Calculated properties

When La₄Sr₂P₃O₂ (#139) is calculated with r²SCAN+rVV10, the Sr 4d partial density of states at the Fermi level per eV per Sr atom is 0.045, the La 5d partial density of states at the Fermi level per eV per La atom is 0.41, the La 4f partial density of states at the Fermi level per eV per La atom is 0.050, the P 3p partial density of states at the Fermi level per eV per P atom is 0.021 and the O 2p partial density of states at the Fermi level per eV per O atom is 0.011.
We ran r2SCAN on AuNb₂Zr₂ (#139) and found that its Zr 4d partial density of states at the Fermi level per eV per Zr atom is 0.88, its Nb 4d partial density of states at the Fermi level per eV per Nb atom is 0.81 and its Au 5d partial density of states at the Fermi level per eV per Au atom is 0.12.
When NbBa₃As₄ (#62) is calculated with r²SCAN+rVV10, the Ba 5d partial density of states at the Fermi level per eV per Ba atom is 0.057, the Nb 4d partial density of states at the Fermi level per eV per Nb atom is 0.28, the As 4s partial density of states at the Fermi level per eV per As atom is 0.013 and the As 4p partial density of states at the Fermi level per eV per As atom is 0.13.
We ran r2SCAN on GaRhTa (#194) and found that its Ta 5d partial density of states at the Fermi level per eV per Ta atom is 0.73, its Rh 4d partial density of states at the Fermi level per eV per Rh atom is 0.44, its Ga 4s partial density of states at the Fermi level per eV per Ga atom is 0.065 and its Ga 4p partial density of states at the Fermi level per eV per Ga atom is 0.34.
We ran r²SCAN+U on SnCrO₄ (#119) and found that its Cr 3d partial density of states at the Fermi level per eV per Cr atom is 0.14, its Sn 5s partial density of states at the Fermi level per eV per Sn atom is 0.00, its Sn 5p partial density of states at the Fermi level per eV per Sn atom is 0.002 and its O 2p partial density of states at the Fermi level per eV per O atom is 0.044.
We ran r²SCAN+rVV10 on In7Bi3 (Cmmm) and found that its In 5s partial density of states at the Fermi level per eV per In atom is 0.14, its In 5p partial density of states at the Fermi level per eV per In atom is 0.26, its Bi 6s partial density of states at the Fermi level per eV per Bi atom is 0.048 and its Bi 6p partial density of states at the Fermi level per eV per Bi atom is 0.51.
We ran r2SCAN on Rh₄Ca₃P₄ (#217) and found that its Ca 3d partial density of states at the Fermi level per eV per Ca atom is 0.33, its Rh 4d partial density of states at the Fermi level per eV per Rh atom is 0.79 and its P 3p partial density of states at the Fermi level per eV per P atom is 0.49.
When Al₆W (#63) is calculated with r2SCAN, the W 5d partial density of states at the Fermi level per eV per W atom is 0.88 and the Al 3p partial density of states at the Fermi level per eV per Al atom is 0.21.
When AlPdRhSc (#216) is calculated with r2SCAN, the Sc 3d partial density of states at the Fermi level per eV per Sc atom is 0.52, the Rh 4d partial density of states at the Fermi level per eV per Rh atom is 0.62, the Pd 4d partial density of states at the Fermi level per eV per Pd atom is 0.35 and the Al 3p partial density of states at the Fermi level per eV per Al atom is 0.52.
We ran r2SCAN on Ag₁₀LaBa (#47) and found that its Ba 5d partial density of states at the Fermi level per eV per Ba atom is 0.74, its La 5d partial density of states at the Fermi level per eV per La atom is 1.46, its La 4f partial density of states at the Fermi level per eV per La atom is 0.098 and its Ag 4d partial density of states at the Fermi level per eV per Ag atom is 0.060.
We ran r2SCAN on CuPdAs₆ (#12) and found that its Pd 4d partial density of states at the Fermi level per eV per Pd atom is 0.43, its Cu 3d partial density of states at the Fermi level per eV per Cu atom is 0.36, its As 4s partial density of states at the Fermi level per eV per As atom is 0.062 and its As 4p partial density of states at the Fermi level per eV per As atom is 0.39.
We ran r2SCAN on Mg5Rh6Al (Immm) and found that its Rh 4d partial density of states at the Fermi level per eV per Rh atom is 0.50 and its Al 3p partial density of states at the Fermi level per eV per Al atom is 0.36.
We ran r²SCAN+rVV10 on Ag₃K₂Br₈ (#12) and found that its Ag 4d partial density of states at the Fermi level per eV per Ag atom is 0.55 and its Br 4p partial density of states at the Fermi level per eV per Br atom is 0.56.
When La3GaSi2 (Pnma) is calculated with r2SCAN, the La 5d partial density of states at the Fermi level per eV per La atom is 0.74, the La 4f partial density of states at the Fermi level per eV per La atom is 0.055, the Ga 4s partial density of states at the Fermi level per eV per Ga atom is 0.049, the Ga 4p partial density of states at the Fermi level per eV per Ga atom is 0.14 and the Si 3p partial density of states at the Fermi level per eV per Si atom is 0.18.
We ran r2SCAN on Ba2Zn3In (Fmmm) and found that its Ba 5d partial density of states at the Fermi level per eV per Ba atom is 1.08, its Zn 3d partial density of states at the Fermi level per eV per Zn atom is 0.008, its In 5s partial density of states at the Fermi level per eV per In atom is 0.039 and its In 5p partial density of states at the Fermi level per eV per In atom is 1.44.
We ran r²SCAN+rVV10 on BiY₅Te₅ (#12) and found that its Y 4d partial density of states at the Fermi level per eV per Y atom is 0.61, its Bi 6s partial density of states at the Fermi level per eV per Bi atom is 0.003, its Bi 6p partial density of states at the Fermi level per eV per Bi atom is 0.084, its Te 5s partial density of states at the Fermi level per eV per Te atom is 0.002 and its Te 5p partial density of states at the Fermi level per eV per Te atom is 0.060.
We ran r2SCAN on AlAu₂Y₂ (#127) and found that its Y 4d partial density of states at the Fermi level per eV per Y atom is 0.90, its Au 5d partial density of states at the Fermi level per eV per Au atom is 0.074 and its Al 3p partial density of states at the Fermi level per eV per Al atom is 0.50.
We ran r2SCAN on Zr4SnN2S (P-6m2) and found that its Zr 4d partial density of states at the Fermi level per eV per Zr atom is 0.84, its Sn 5s partial density of states at the Fermi level per eV per Sn atom is 0.030, its Sn 5p partial density of states at the Fermi level per eV per Sn atom is 0.25, its N 2p partial density of states at the Fermi level per eV per N atom is 0.084 and its S 3p partial density of states at the Fermi level per eV per S atom is 0.067.
We ran r2SCAN on Zn₂CuTi₅ (#139) and found that its Ti 3d partial density of states at the Fermi level per eV per Ti atom is 0.82, its Cu 3d partial density of states at the Fermi level per eV per Cu atom is 0.13 and its Zn 3d partial density of states at the Fermi level per eV per Zn atom is 0.014.
We ran r2SCAN on RuCa₂Ge₂ (#12) and found that its Ca 3d partial density of states at the Fermi level per eV per Ca atom is 0.34, its Ru 4d partial density of states at the Fermi level per eV per Ru atom is 0.96, its Ge 4s partial density of states at the Fermi level per eV per Ge atom is 0.025 and its Ge 4p partial density of states at the Fermi level per eV per Ge atom is 0.39.
We ran r²SCAN+rVV10 on La₃AsTe₂ (#71) and found that its La 5d partial density of states at the Fermi level per eV per La atom is 0.72, its La 4f partial density of states at the Fermi level per eV per La atom is 0.14, its As 4s partial density of states at the Fermi level per eV per As atom is 0.002, its As 4p partial density of states at the Fermi level per eV per As atom is 0.064, its Te 5s partial density of states at the Fermi level per eV per Te atom is 0.003 and its Te 5p partial density of states at the Fermi level per eV per Te atom is 0.062.
We ran r2SCAN on Pd₃MoZr₄ (#123) and found that its Zr 4d partial density of states at the Fermi level per eV per Zr atom is 1.12, its Mo 4d partial density of states at the Fermi level per eV per Mo atom is 1.13 and its Pd 4d partial density of states at the Fermi level per eV per Pd atom is 0.31.
We ran r2SCAN on RuMgSi (#69) and found that its Ru 4d partial density of states at the Fermi level per eV per Ru atom is 0.11 and its Si 3p partial density of states at the Fermi level per eV per Si atom is 0.086.
We ran r2SCAN on OsGaO₄ (#109) and found that its Ga 4s partial density of states at the Fermi level per eV per Ga atom is 0.006, its Ga 4p partial density of states at the Fermi level per eV per Ga atom is 0.00, its Os 5d partial density of states at the Fermi level per eV per Os atom is 0.11 and its O 2p partial density of states at the Fermi level per eV per O atom is 0.018.